First-principles data

compound	method	remark	result
In0.125Ga0.875As/In0.125Al0.875As on InP(001)	HSE06 with spin–orbit coupling	-	barrier height for electrons going from the first layer to the second layer 0.587 eV; barrier height for holes going from the first layer to the second layer 0.475 eV; calculated band gap of the first layer 0.616 eV; calculated band gap of the second layer 1.68 eV
CdTe0.375Se0.625/MgSe heterostructure, (001) orientation, at the in-plane lattice constant of ZnTe	HSE06 with spin–orbit coupling	-	barrier height for electrons going from the first layer to the second layer 1.05 eV; barrier height for holes going from the first layer to the second layer 1.27 eV; calculated band gap of the first layer 1.07 eV; calculated band gap of the second layer 3.39 eV
GaN/In0.125Al0.75Ga0.125N heterostructure, (0001) orientation, at the in-plane lattice constant of GaN	HSE06 with spin–orbit coupling	-	barrier height for electrons going from the first layer to the second layer 0.494 eV; calculated band gap of the first layer 3.22 eV; calculated band gap of the second layer 4.08 eV
In0.4375Ga0.5625As0.625Sb0.375/InP0.4375As0.5625 heterostructure, (110) orientation, at the in-plane lattice constant of InAs	HSE06 with spin–orbit coupling	-	barrier height for electrons going from the first layer to the second layer -0.0974 eV; barrier height for holes going from the first layer to the second layer 0.464 eV; calculated band gap of the first layer 0.182 eV; calculated band gap of the second layer 0.548 eV
Al0.5625Ga0.4375As/In0.6875Ga0.3125As0.3125P0.6875 on GaAs(001)	HSE06 with spin–orbit coupling	-	barrier height for electrons going from the first layer to the second layer -0.513 eV; barrier height for holes going from the first layer to the second layer -0.156 eV; calculated band gap of the first layer 1.96 eV; calculated band gap of the second layer 1.29 eV
Sn0.125Ge0.875/Si0.5625Ge0.34375Sn0.09375 heterostructure, (001) orientation, at the in-plane lattice constant of Ge0.9Sn0.1	HSE06 with spin–orbit coupling	-	barrier height for electrons going from the first layer to the second layer -0.116 eV; barrier height for holes going from the first layer to the second layer 0.360 eV; calculated band gap of the first layer 0.280 eV; calculated band gap of the second layer 0.525 eV
In0.125Al0.875As0.5Sb0.5/GaSb0.9375As0.0625 heterostructure, (001) orientation, at the in-plane lattice constant of GaSb	HSE06 with spin–orbit coupling	-	barrier height for electrons going from the first layer to the second layer -0.327 eV; barrier height for holes going from the first layer to the second layer -0.566 eV; calculated band gap of the first layer 1.39 eV; calculated band gap of the second layer 0.500 eV
CaZrO3/BaGe0.75Hf0.25O3 heterostructure, (001) orientation, at the in-plane lattice constant of SrSnO3	a dielectric-dependent hybrid with spin–orbit coupling	this method failed a lab check: barrier for electrons	barrier height for electrons going from the first layer to the second layer -2.35 eV
Al0.375Ga0.625As0.625Sb0.375/In0.125Ga0.875As0.625Sb0.375 on InP(001)	HSE06 with spin–orbit coupling	-	barrier height for electrons going from the first layer to the second layer -0.430 eV; barrier height for holes going from the first layer to the second layer -0.195 eV; calculated band gap of the first layer 1.22 eV; calculated band gap of the second layer 0.596 eV
BaSnO3/Sr0.5Ba0.5HfO3 heterostructure, (001) orientation, at the in-plane lattice constant of BaSnO3	a dielectric-dependent hybrid with spin–orbit coupling	this method failed a lab check: barrier for electrons	barrier height for electrons going from the first layer to the second layer 3.04 eV
AlP/Al0.8125Ga0.1875P0.9375Sb0.0625 heterostructure, (001) orientation, at the in-plane lattice constant of GaP	HSE06 with spin–orbit coupling	-	barrier height for electrons going from the first layer to the second layer 0.0854 eV; barrier height for holes going from the first layer to the second layer -0.518 eV; calculated band gap of the first layer 2.20 eV; calculated band gap of the second layer 1.77 eV
In0.75Al0.25As0.25P0.75/Ga0.25Al0.75As heterostructure, (110) orientation, at the in-plane lattice constant of GaAs	HSE06 with spin–orbit coupling	-	barrier height for electrons going from the first layer to the second layer 0.147 eV; barrier height for holes going from the first layer to the second layer 0.140 eV; calculated band gap of the first layer 1.67 eV; calculated band gap of the second layer 1.95 eV
In0.75Ga0.25As0.625P0.375/Al0.5In0.5As heterostructure, (001) orientation, at the in-plane lattice constant of In0.625Al0.375As	HSE06 with spin–orbit coupling	-	barrier height for electrons going from the first layer to the second layer 0.461 eV; barrier height for holes going from the first layer to the second layer 0.119 eV; calculated band gap of the first layer 0.772 eV; calculated band gap of the second layer 1.35 eV
In0.6875Al0.3125As0.4375P0.5625/Al0.4375In0.5625As heterostructure, (110) orientation, at the in-plane lattice constant of In0.875Al0.125P	HSE06 with spin–orbit coupling	-	barrier height for electrons going from the first layer to the second layer -0.0404 eV; barrier height for holes going from the first layer to the second layer -0.215 eV; calculated band gap of the first layer 1.59 eV; calculated band gap of the second layer 1.33 eV
GaSb0.4375As0.5625/In0.125Al0.8125Ga0.0625As heterostructure, (001) orientation, at the in-plane lattice constant of GaAs	HSE06 with spin–orbit coupling	-	barrier height for electrons going from the first layer to the second layer 0.00350 eV; barrier height for holes going from the first layer to the second layer 1.01 eV; calculated band gap of the first layer 0.866 eV; calculated band gap of the second layer 1.88 eV
BaTiO3/KTaO3 heterostructure, (001) orientation, at the in-plane lattice constant of LaScO3	a dielectric-dependent hybrid with spin–orbit coupling	this method failed a lab check: barrier for electrons	barrier height for electrons going from the first layer to the second layer 0.259 eV
Al0.625In0.375As/AlSb0.25As0.75 heterostructure, (001) orientation, at the in-plane lattice constant of InP	HSE06 with spin–orbit coupling	-	barrier height for electrons going from the first layer to the second layer 0.0288 eV; barrier height for holes going from the first layer to the second layer -0.140 eV; calculated band gap of the first layer 1.61 eV; calculated band gap of the second layer 1.50 eV
GaAs0.875P0.125/AlAs0.875P0.125 on AlAs0.6875P0.3125(001)	HSE06 with spin–orbit coupling	-	barrier height for electrons going from the first layer to the second layer -0.146 eV; barrier height for holes going from the first layer to the second layer 0.587 eV; calculated band gap of the first layer 1.49 eV; calculated band gap of the second layer 1.93 eV